According to r²SCAN+rVV10, monoclinic ordered Cd0.25Zn0.75Sb2O4 [P2, #3] has a calculated density of 5.86 g/cm³ and a cohesive energy Ec of 4.11 eV per atom.
According to r2SCAN meta-GGA, tetragonal GaSi2PO2N4 [I-42d, #122] has a r2SCAN-BTE phonon thermal conductivity at 300 K, maximised over all directions of 47.73 W m⁻¹ K⁻¹.
At the r²SCAN+rVV10 level, trigonal VMoTe2Cl2 [P3m1, #156] shows a calculated band gap Eg of 1.17 eV.
At the r2SCAN meta-GGA level, Ra2PbTiO6 [P63/mmc] shows an E_form of -2.58 eV per atom.
At the r2SCAN meta-GGA level, Zn2HfZrN4 [Pmc21] shows a shear elastic modulus of 48.1 GPa and a Young's modulus (Y) of 130 GPa.
According to r²SCAN+rVV10, tetragonal Cs2PbCl2F2 [I4/mmm, #139] has an atomic volume of 28.9 Å³ per atom.
According to r²SCAN+rVV10, Mg3H4O [P3m1] has an E_form of -0.90 eV per atom.
At the vdW-DF3-opt2 level, CaNH [R3m] shows a magnetic moment per atom of 0.00 μB per atom.
At the r2SCAN meta-GGA level, hexagonal BaZn(BO3)F [P-6, #174] shows an E_form of -2.81 eV per atom.
At the r2SCAN meta-GGA level, cubic Co3Cu [Pm-3m, #221] shows a shear elastic modulus of 86 GPa and a Young's modulus (Y) of 225 GPa.
According to r²SCAN+rVV10, tetragonal CoZn2Sn [P42/mnm, #136] has an incompressibility of 101 GPa.
At the r²SCAN+D4 level, 1T-TiSe2 [P-3m1, #164] shows a light transmittance τv of a layer of thickness 10 nm under daylight illumination of 55 %, a width of the spectral range with hyperbolic behavior of 0.00 eV, a chroma C* of 18, a perceptual lightness L* of 66, an a* (+ red, − green) of 15 and a yellowness (b*) of 10.